First-principles data

Formula & Space group & Case & Functional & Spin-up minus spin-down electron count in the atom's Voronoi cell [electrons] \\
\hline
monoclinic HfO2 & P2_1/c, #14 & Sc_Hf–Li_i center, charge +1, spin 1/2, about C1 symmetry, nucleus: Sc with 7 O at 2.04 to 2.27 Å and 1 Li at 2.43 Å, part of the defect, 2.19 Å from the atom with the most spin & r²SCAN on HSE06 geometries & -0.012 \\